Calculated properties

Calculations on cubic cesium potassium antimonide (at 300 kelvin) with r2SCAN+rVV10 yield a median heat-carrier MFP of 7.3 nm, a median group velocity of heat-carrying phonons of 1.3 km/s and a median heat-carrier lifetime of 4.1 ps.